{"formula": "OsPtP4", "sg": "P2_1", "xc": "r2SCAN", "theoretical band gap [eV]": 0.75}
{"formula": "La2Rh3Al9", "sg": "Cmcm", "xc": "r2SCAN", "formation energy [eV/atom]": -0.83}